We ran r2SCAN+rVV10 with HSE06 band edges on interstitial Ni in orthorhombic Sb2Se3 (Pnma) (remark: a lower state may be missing; a further charge may be stable; a charge may not be stable) and found that its maximum stable charge state, q_max is 2 e.
We ran r²SCAN on a complex of a phosphorus atom occupying a silicon lattice site and a silicon vacancy in 4H-CSi (P63mc, hexagonal) (minimum-energy configuration at every charge state) (remark: not checked against measurements) and found that its relaxation volume for q = -1, E_F at the VBM is 0.5 Å3, its V_rel (q = -1, E_F = CBM) is 0.2 Å3, its slope of defect formation energy vs. (001) biaxial tensile strain, charge state -1, Fermi level at VBM is 20 meV/%, its rate of change of the formation energy with uniaxial-stress tensile strain along [100], q = -1, Fermi energy at the valence band edge, lowest value over orientations is 1 meV/% and its max. dE_f/dε over orientations (uniaxial stress ∥ [100], tensile ε > 0, q = -1, E_F = E_VBM) is 21 meV/%.
When In–As bond oxidation in In(OH)2(H2O)-AsH2 (InAs cluster model) by aqueous H2O2 (with 4 extra water molecules treated explicitly, 1 mol L⁻¹ etchant, oxidation via a multistep mechanism) is calculated with ωB97M-V/SMD//B3LYP-D4 (remark: this method missed its lab check; probably too high, as this functional overestimates saddles with a long O-O bond; includes the metal's uptake of water; the metal may hold too few waters), the electronic energy of the first transition state relative to the separated reactants (As-O forms, O-O breaks and 2 H transfers) is 50.3 kJ/mol.
We ran CCSD(T)//ωB97X-D3(BJ) on the gas-phase dissociative electron attachment e⁻ + Mg(EtCp)(NH2) → Mg(EtCp)⁻ + NH2 (remark: not checked against measurements) and found that its thermodynamic energy threshold E_thr at 0 K is 2.51 eV.
When adsorbed CHOH on a molybdenum (321) surface already covered with 1.2 ethylbenzene molecules per square nanometer (1.67 nm² cell, PhEt: ethylbenzene) is calculated with rev-vdW-DF2, the adsorbate net charge from Bader charge analysis is -0.71 e, the work function shift upon adsorption is 0.06 eV and the highest harmonic vibrational frequency of the adsorbate is 3217 cm^-1.
We ran G0W0@ωB97X-D3(BJ)//ωB97X-D3(BJ) on gaseous Co(acac)2 (name: bis(acetylacetonato)cobalt) (remark: not checked against measurements) and found that its binding energy of occupied level 37, counted from the highest, with levels of like energy grouped is 17.9 eV, its binding energy of occupied level 38, counted from the highest, with levels of like energy grouped is 19.2 eV, its binding energy of occupied level 39, counted from the highest, with levels of like energy grouped is 22.5 eV, its binding energy of occupied level 40, counted from the highest, with levels of like energy grouped is 23.9 eV, its binding energy of occupied level 41, counted from the highest, with levels of like energy grouped is 24.6 eV and its binding energy of occupied level 42, counted from the highest, with levels of like energy grouped is 31.4 eV.
When substitutional Mo on the Si site at the Si-terminated CoSi2(111)/Ta-terminated WC-type TaN(0001) coincidence interface (one solute atom per 0.86 nm², with TaN strained -2.2% and -2.2% to fit a 7:12 surface-cell match at 10.9° rotation) is calculated with PBEsol (remark: the same calculation in r2SCAN missed its lab check; an idealized interface, with no sites tried inside the TaN; may depend strongly on the coverage; the conductor would break within itself first), the free-surface minus interface segregation energy per solute atom (Rice-Wang, negative = embrittling), with the solute on the CoSi2 fracture surface is 0.27 eV.
We ran r2SCAN+rVV10 on the reaction In-O + H2S → In-SH + H-O of one molecule with one In-O bond in amorphous phase of InGaZnO4 (attack at the In of one InO6 unit, on a typical 2.19 Å bond whose leaving O is shared by 4 In at 108°, 112° and 139° to it) (remark: this method missed its lab check on reaction energies; a learned potential made the glass; other bonds change too; the search is unsure in glasses with a metal; the attacked bond doesn't fully break) and found that its reaction energy ΔE referenced to the isolated molecule and the bare glass, negative if favorable is 2.11 eV.
When the reaction Ga(CH3)* + Cl* + CH4(g) → Ga(CH3)2* + HCl(g) at a top Ga atom (originally bonded to 3 N and 2 Cl) on GaN(0001) with 3 Cl per 4 outermost Ga atoms (A = 1.05 nm² per surface cell) is calculated with rev-vdW-DF2//r2SCAN+rVV10 (remark: not checked against measurements; a state may be metastable; the polar slab has an unscreened field), the ligand uptake energy (negative = exothermic) is 3.93 eV.
When substitutionally Ta-doped Zn2SnO4 (P4122) (12.5% of Zn sites, 3.1×10²¹ cm⁻³) (ordered neutral dopants, site CN = 6 (O neighbors), undoped-host lattice (r2SCAN), site sym. 1, w/o SOC) is calculated with TASK on r2SCAN geometries (remark: not checked against measurements; its carriers are neither clearly free nor bound), the computed lowest min.-spin in-gap IB mean energy, E − E_VBM is 0.25 eV, the computed minimum energy of the lowest spin-minority impurity band in the band gap, measured from the valence band maximum is 0.12 eV, the computed top of the lowest minority-spin impurity band in the gap above the valence band edge is 0.37 eV, the fractional occupancy of the lowest in-gap impurity band in the minority spin channel is 100 %, the localisation on the Ta atom of the lowest minority-spin in-gap impurity band is 1 % and the contribution from atoms neighbouring the Ta impurity to the lowest-lying minority-spin defect band in the gap is 10 %.
When an O atom (neighbours Ga at 1.88 Å (which has 4 O), Zn at 2.06 Å (4 O), Zn at 2.12 Å (5 O), In at 2.25 Å (6 O)) in amorphous In-Ga-Zn-O (In:Ga:Zn = 5:1:3) (pristine structure from quench run 6, 1 eV line broadening, absolute energy scale set by the measured peak of ZnO) is calculated with r2SCAN with half a core hole (remark: such values missed their lab check; a learned potential made the glass), the O K-edge XANES onset energy at σ = 0.25 Mb is 532.31 eV, the center of mass of the O K-edge XAS spectrum between 528 and 548 eV is 538.59 eV, the O K-edge XANES peak energy (peak 1 of 3) is 534.8 eV, the energy of the 2nd of 3 peaks in the O K-edge XANES is 537.7 eV and the O K-edge absorption peak energy (3rd of 3 peaks) is 539.0 eV.
We ran DD-r2SCAN on a complex of a boron atom occupying an aluminum lattice site and hydrogen in an interstitial position in wurtzite AlN (spin magnetic moments of 1 and 0 μB in charge states 0 and -1, respectively, metastable in charge state -1) (remark: one charge is never the lowest (negative U)) and found that its configuration-coordinate difference ΔQ between the q = 0 and q = -1 equilibrium geometries is 1.52 amu^½ Å and its maximum atomic displacement between charge states 0 and -1 is 0.16 angstrom.